non-crystalline Ga₈Sb₄₈Te₄₄
functional: r2SCAN+rVV10
remark: a learned potential made the glass
mass density: 5.864 g/cc
elastic modulus: 25.7 GPa
average CN: 2.85
average bond distance: 2.847 Å
formation energy: -0.0231 eV/atom

non-crystalline Al₀.₄Hf₀.₃₆Si₀.₂₄O₁.₈
functional: r2SCAN with HSE06's shift
remark: a learned potential made the glass
calculated Tauc gap energy ET: 5.95 eV
n(633 nm): 1.803

amorphous Hf82La18 oxynitride with 11% N
functional: r2SCAN with HSE06's shift
remark: a learned potential made the glass
calculated Tauc gap energy ET: 4.27 eV
n(633 nm): 2.161

amorphous Co37Fe33B20Ni10
functional: r2SCAN
remark: a learned potential made the glass
mass density: 7.912 g/cc
average CN: 12.1
average bond distance: 2.433 Å
formation energy: 0.00345 eV/atom

amorphous Si74Y26 oxide
functional: r2SCAN with HSE06's shift
remark: a learned potential made the glass
calculated Tauc gap energy ET: 6.59 eV
n(633 nm): 1.602

amorphous Hf78Si9Al5Te8 oxide
functional: r2SCAN
remark: a learned potential made the glass
static relative permittivity εr: 17.3

non-crystalline In₀.₅₈Sn₀.₂₆Zn₀.₁₆O₁.₅₅
functional: r2SCAN+rVV10
remark: a learned potential made the glass
mass density: 6.664 g/cc
elastic modulus: 113 GPa
average coordination number of the cations: 5.50
average bond distance: 2.112 Å
formation energy: -1.75 eV/atom

non-crystalline Ge₄₅Se₃₈Te₁₇
functional: r2SCAN with HSE06's shift
remark: a learned potential made the glass; this method failed a lab check: Tauc gap, between like materials
calculated Tauc gap energy ET: 0.777 eV

amorphous Si42Al23Mg23Sr12 oxynitride with 44% N
functional: r2SCAN
remark: a learned potential made the glass
static relative permittivity εr: 9.33

non-crystalline Sn₀.₅₉Zn₀.₄₁O₁.₅₉
functional: r2SCAN+rVV10
remark: a learned potential made the glass
mass density: 6.374 g/cc
elastic modulus: 123 GPa
average coordination number of the cations: 5.32
average bond distance: 2.050 Å
formation energy: -1.71 eV/atom

amorphous Zr54La27Ti19 oxide
functional: r2SCAN
remark: a learned potential made the glass
static relative permittivity εr: 24.3

non-crystalline Sn₀.₄₇Ga₀.₂₂In₀.₂₂W₀.₀₉O₁.₈₇
functional: r2SCAN
remark: a learned potential made the glass
static relative permittivity εr: 13.9

non-crystalline As₀.₄Se₀.₄Ge₀.₂
functional: r2SCAN with HSE06's shift
remark: a learned potential made the glass
n(1550 nm): 3.084

non-crystalline Ge₃₅Se₆₅
functional: r2SCAN with HSE06's shift
remark: a learned potential made the glass
n(1550 nm): 2.540

amorphous Ga55In23Zn22 oxide
functional: r2SCAN+rVV10
remark: a learned potential made the glass
mass density: 5.711 g/cc
elastic modulus: 108 GPa
average coordination number of the cations: 4.72
average bond distance: 1.980 Å
formation energy: -1.87 eV/atom

non-crystalline Zr₀.₃₈Al₀.₃₇Y₀.₂₅OxNy (N/(N+O) = 0.25)
functional: r2SCAN
remark: a learned potential made the glass
static relative permittivity εr: 19.4